Computed values

HSE gives AuPtAg10 (Fmmm, #69) (+3% biaxial strain in the (100) plane, other dimensions held) a theoretical electronic band gap of 0.00 eV.
r²SCAN predicts that Ni2Ag5 (C2/m) (remark: without LO-TO splitting) has a highest-frequency Γ mode without LO–TO splitting of 195 cm-1.
GW (G0W0@HSE06) predicts that AlNaAsH (P6_3mc, #186) has a theoretical lowest direct bandgap of 4.106 eV.
HSE06+BSE predicts that zirconium orthogermanate (Cmmm, #65) (-0.75% biaxial strain in the (001) plane) has a real part of the complex refractive index at 589 nm with excitonic effects of 2.134.